Compound	Space group	Case	Theory	Remark	Result
LiMg₂Ag	Fm3̄m	(110) face, 11.8 Å thin film	GGA-PBEsol	-	density of states within about 0.2 eV of the Fermi level 0.470 states/eV per atom
ZrAl3	-	(100) film, about 8 Å thick	DFT-LDA	-	density of states within about 0.2 eV of the Fermi level 0.697 states/eV per atom
Cu3Zn2	Immm	(001) surface, 6.7 Å film	GGA-PBE	-	density of states within about 0.2 eV of the Fermi level 0.283 states/eV per atom
MnRuP2	Pmn21	(100) surface, 7.4 Å film	GGA-PBEsol	doubtful	density of states within about 0.2 eV of the Fermi level 0.989 states/eV per atom
WNi	P4/mmm	(110) face, 3.7 Å thin film	GGA-PBEsol	-	density of states within about 0.2 eV of the Fermi level 1.309 states/eV per atom
NiPt	R-3m	(11-20) surface, 6.8 Å film	GGA-PBE	-	density of states within about 0.2 eV of the Fermi level 1.587 states/eV per atom; spin polarisation near the Fermi level -59.04 %; largest spin moment on one atom 0.883 μB
CrSi₂	I4/mmm	(110) face, 6.5 Å thin film	r2SCAN meta-GGA	doubtful	density of states within about 0.2 eV of the Fermi level 0.819 states/eV per atom
TiCoSi	Pnma	(010) face, 5.5 Å thin film	GGA-PBE	-	density of states within about 0.2 eV of the Fermi level 0.772 states/eV per atom
cuprostibite (Cu₂Sb)	-	-	DFT-LDA	-	density of states within about 0.2 eV of the Fermi level 0.309 states/eV per atom
HfSi	-	(100)-cut slab, with a thickness of about 14 Å	r2SCAN meta-GGA	-	density of states within about 0.2 eV of the Fermi level 0.437 states/eV per atom
Hf₂Ti₂CN	Cmmm	(010) face, 7.6 Å thin film	GGA-PBE	-	density of states within about 0.2 eV of the Fermi level 1.018 states/eV per atom
CuZn	R3̄m	(112̄0) face, 3.9 Å thin film	PBE+D3	-	density of states within about 0.2 eV of the Fermi level 0.446 states/eV per atom
Ba₃Al₃SiGe₂	R32	-	GGA-PBEsol	-	density of states within about 0.2 eV of the Fermi level 0.557 states/eV per atom
NiSe	P4/nmm	-	DFT-LDA	-	density of states within about 0.2 eV of the Fermi level 1.043 states/eV per atom; mean Fermi velocity 3.187 10⁵ m/s
PtPdSi2	Pmc21	(010) surface, 6.1 Å film	vdW-DF	-	density of states within about 0.2 eV of the Fermi level 0.467 states/eV per atom
C54 TiGe₂	-	(010) face, 10.7 Å thin film	GGA-PBE	-	density of states within about 0.2 eV of the Fermi level 0.535 states/eV per atom